Calculated properties

Formula; Symmetry; System; Theory; Result
ZrNbSn; P63/mmc; -; DFT-r2SCAN; "crystallographic density Dx 8.17 g cm⁻³; cohesive energy 5.45 eV atom⁻¹; density of states at the Fermi level 0.75 per eV per atom"
VCo6Be16; Fd-3m; spin-paired calculation; DFT-r2SCAN; heat of formation 0.05 eV atom⁻¹
rhodium oxyhydroxide; Pmn21; -; r²SCAN+D4; "ν of the most intense IR absorption 1769 cm^-1; IIR of the most intense line 3541 km/mol per formula unit; ΣI_IR/V (all modes) 204.02 km/mol per Å³; highest zone-centre vibrational wavenumber excluding the longitudinal-optical (LO) shift 1769 cm^-1"
CsCrBrCl2; Cc; -; r²SCAN+rVV10; net magnetic moment μ 0.00 μ_B/atom